| compound | symmetry | functional | optical reflectivity R at 450 nm [%] | optical reflectivity R at 550 nm [%] | optical reflectivity R at 633 nm [%] | optical reflectivity R at 650 nm [%] |
|---|---|---|---|---|---|---|
| Sr₂ScTeO₆ | R3̄ | r²SCAN | 15 | 11 | 9 | 8 |
| CaRh4P2 | P42/mnm | r²SCAN | 61 | 63 | 63 | 63 |
| Nb$_{3}$AuSn | P2$_{1}$/m, #11 | r²SCAN | 53 | 55 | 57 | 58 |
| Sc$_{5}$Zn$_{2}$Sn | I4/mcm, #140 | r²SCAN | 44 | 41 | 44 | 47 |
| Sr3Au2Sn | P4/mmm | r²SCAN | 35 | 52 | 64 | 65 |
| YPd$_{3}$Cu$_{8}$ | P3m1, #156 | r²SCAN | 53 | 60 | 64 | 64 |
| o-Ni$_{4}$B$_{3}$ | - | r²SCAN | 52 | 57 | 59 | 59 |
| MgHf3Zr4N8 | R-3m | r²SCAN | 39 | 83 | 87 | 88 |